DFT results

monoclinic ordered W0.5Mo0.5CrC in Pm / r²SCAN / E_form -0.01 eV atom⁻¹
rhombohedral NbTaCo3Ir in R3m / PBEsol / density ρ 13.59 g cm⁻³ / average nearest-neighbor distance ⟨dNN⟩ 2.511 Å / a-axis lattice constant 4.731 Å / unit cell dimension c 12.15 Å / average Nb-site bond length (16 nearest neighbors) 2.852 Å
monoclinic Hf2PtNi in P2_1/m / mBEEF / density of states within about 0.2 eV of the Fermi energy 0.536 states/eV per atom
orthorhombic Mg2ZrTaN4 in Cmmm / HSE06 / theoretical bandgap 0.00 eV
trigonal BaMn2F6 in P-31m / SCAN / maximum atom-resolved spin moment 4.618 μ_B
tetragonal FeNi9Cu2 in P4/mmm, +2.4% uniaxial strain along [001] / WC / density of states within about 0.4 eV of the Fermi energy 1.202 states/eV per atom / degree of spin polarisation around EF -49.59 % / maximum atom-resolved spin moment 2.775 μ_B
Sb2Te3 in P-3m1, +3% uniaxial strain along [1-100], other dimensions held / LDA / theoretical bandgap 0.21 eV [observed: unstrained Sb2Te3 (R-3m): band gap = 0.3 eV (300 K)]
orthorhombic CsScTe2 in Ama2 / PBEsol / conduction-band effective mass 1.82 m0
Mo3Sn2S3Se7 in P3m1 / r2SCAN+rVV10 / E_form -0.42 eV atom⁻¹
Tl4MnSnF12 in R-3m, +1% biaxial strain in the (0001) plane, other dimensions held / r²SCAN / net spin moment 0.17 μB/atom
tetragonal SrMnSi in P4/nmm / r²SCAN / density of states within about 0.2 eV of the Fermi energy 0.517 states/eV per atom / degree of spin polarisation around EF -28.70 % / maximum atom-resolved spin moment 2.474 μ_B
monoclinic Hf2Nb2C3 in C2/m / r²SCAN / E_form -0.93 eV atom⁻¹